Crystal & Space group & Theory & Result \\
\hline
Ti$_{3}$MnZn$_{2}$C & Fd$\bar{3}$m & r2SCAN meta-GGA & enthalpy of formation -0.45 eV/atom \\
CuGa$_{2}$RhS$_{5}$ & R3m & r2SCAN+rVV10 & enthalpy of formation -0.65 eV/atom \\
Ta$_{2}$Ru$_{3}$ & P2/m & r2SCAN meta-GGA & net magnetic moment μ 0.00 Bohr magnetons per atom \\
Ta$_{6}$Ni$_{7}$Sn$_{7}$ & R3 & r2SCAN meta-GGA & enthalpy of formation -0.21 eV/atom \\